| crystal | space group | case | functional | remark | result |
|---|---|---|---|---|---|
| rhombohedral zinc zirconate | R3c | - | LAK | - | theoretical smallest direct gap 4.618 eV |
| ZnMnTe2 | Cm | - | PBE+U | - | V/N 31.5 Å³/atom |
| CoAgInSb | Pmn21 | - | PBEsol | - | DOS within ~0.2 eV of EF 0.617 states/eV per atom; spin polarisation of the electronic states near the Fermi level -18.91 %; max. atomic spin moment ms 0.551 μB |
| Mg2CdO3 | P-3m1 | - | LDA | doubtful | harmonic average of the effective mass of holes over crystal directions 0.971 m₀ |
| orthorhombic Hf2Ti2AlN5 | Imm2 | - | MACE-MPA-0 (machine-learned potential) | - | lowest ω_opt(Γ) (< 0 if imaginary) 89.10 cm⁻¹ |
| Ba2ZrTiO6 | Fm-3m | - | PBE | - | ρ 6.048 g/cc; mean nearest-neighbour distance 2.197 Å; a-axis lattice constant 8.242 Å; minimum nearest-neighbour distance for Ti 2.003 Å |
| K2NiF4-type dipotassium manganese tetrafluoride | - | - | PBE | doubtful: it includes the strain energy of another functional's geometry | formation energy -2.57 eV per atom |
| orthorhombic Ca2TiSnO6 | Pmm2 | at 8 GPa | PET-OMAD-S (machine-learned potential) | - | V/N 11.8 Å³/atom |
| hexagonal WHfS2Te2 | P-6m2 | with the lattice vectors of WMoS2Te2 | r2SCAN | - | theoretical E_gap 0.00 eV |
| tetragonal Y2AuAgSb4 | P-4m2 | - | PET-OMat-S (machine-learned potential) | without LO-TO splitting | top zone-centre optical mode 152 cm⁻¹ |
| rhombohedral Mg2Zn3O5 | R3m | at 6 GPa | vdW-DF2 | - | V/N 12.3 Å³/atom |
| monoclinic InSc5N6 | Cm | with the lattice vectors of InGa5N6 | r2SCAN | - | mean nearest-neighbour distance 2.098 Å; avg. NN distance at the Sc site (4 neighbors) 2.131 Å |